First-principles data

* bare W(110) against amorphous Si₃N₄ having 4.3 NH₂ and 4.3 NH sites per nm², initial uptake of Mo(CO)6 after the inhibitor pyrrole (100 Pa; a layer with a one-molecule gap in each cell wherever it stays), p_precursor = 10 Pa: transition-state theory on r2SCAN+rVV10 (no better than guessing on published processes) (remark: this method missed its lab check on sticking probabilities; first steps on ideal surfaces, not a film's selectivity; one patch of a glass that a learned potential made; the slab has a lower form; this approach missed its lab check on selectivity; uptake on Si3N4 is rough; uptake on W(110) is rough) orders of magnitude by which uptake on W(110) is faster than on Si₃N₄ at 150 °C 11.7